Calculated properties

Calculations on the V_Fe^{0} defect in Fe2Pd9Ni (P4/mmm, No. 123) (48 atoms/cell) with r2SCAN yield an average outward displacement of the defect's nearest neighbors of 0.004 Å and a largest displacement of a host atom of 0.040 Å.

Calculations on the Ni_S^{0} defect in nickel sulphate (NiSO4) (Cmcm, No. 63) (36 atoms/cell) with r2SCAN (remark: not the ground state) yield an average outward displacement of the defect's nearest neighbors of 0.247 Å and a largest displacement of a host atom of 0.270 Å.

With r2SCAN, we obtain for a neutral S vacancy in AgHS (C2/m) (24-atom cell) an average outward displacement of the defect's nearest neighbors of -1.319 Å and a largest displacement of a host atom of 1.323 Å.

Calculations on the Te_Ir^{0} defect in La7Ir2Te2 (Imm2, No. 44) (33 atoms/cell) with r2SCAN yield an average outward displacement of the defect's nearest neighbors of 0.201 Å and a largest displacement of a host atom of 0.508 Å.

With PBEsol, we obtain for the V_Yb^{0} defect in Yb4Rh7As6 (Im-3m, No. 229) (34 atoms/cell) an average outward displacement of the defect's nearest neighbors of -0.064 Å and a largest displacement of a host atom of 0.092 Å.

With PBEsol, we obtain for the V_Pt^{0} defect in WCr2PtN (P4/mmm, No. 123) (40 atoms/cell) an average outward displacement of the defect's nearest neighbors of -0.154 Å.

Calculations on the V_Cu^{0} defect in CuFe2S3 (Pnma, No. 62) (24 atoms/cell) with PBEsol yield an average outward displacement of the defect's nearest neighbors of -0.074 Å and a largest displacement of a host atom of 0.112 Å.

With r2SCAN+rVV10, we obtain for a neutral Te-on-W antisite (site 1 of 2) in W2TiMoTe8 (Pmm2) (24-atom cell) an average outward displacement of the defect's nearest neighbors of 0.306 Å and a largest displacement of a host atom of 0.695 Å.

With r2SCAN, we obtain for the Hg_Si^{0} defect in Hg2SiTe4 (I-42m, No. 121) (35 atoms/cell) an average outward displacement of the defect's nearest neighbors of 0.288 Å and a largest displacement of a host atom of 0.292 Å.

With r2SCAN, we obtain for a neutral Ba vacancy in BaYPt2P2 (P-3m1) (24-atom cell) an average outward displacement of the defect's nearest neighbors of -0.009 Å and a largest displacement of a host atom of 0.016 Å.

With r2SCAN, we obtain for the Zn_S^{0} defect (next to 1 Mg and 3 Zn) in ordered Mg0.125Cd0.125Zn0.75S (P-42m, No. 111) (32 atoms/cell) an average outward displacement of the defect's nearest neighbors of 0.040 Å and a largest displacement of a host atom of 0.297 Å.

With r2SCAN, we obtain for the Y_Pt^{0} defect in Y2PtAg (P4/mmm, No. 123) (32 atoms/cell) an average outward displacement of the defect's nearest neighbors of 0.193 Å and a largest displacement of a host atom of 0.336 Å.